Simulation summary

Within MACE-MPA-0 (machine-learned potential), the point defect V_Zn (q = 0) in zinc cobalt sulfide ZnCo₂S₄ [Fd-3m] (28-atom cell, chemical potentials of the pure elements) is found to have an E_form of 1.65 eV.

The (001) facet of wulfenite (PbMoO₄) (slab thickness = 9.0 Å) was studied in DFT-PBE, where its E_vac − E_VBM equals 6.70 eV.

Within PET-MAD-S 1.6 (machine-learned potential), GaBNSb [P3m1] is found to have an elastic stiffness constant C44 of 32.32 GPa.

An atomically thin sheet of Ni₂Ga₂S₄BrCl₃ was studied in DFT-PBEsol, where its ΔEf equals -0.64 eV atom⁻¹.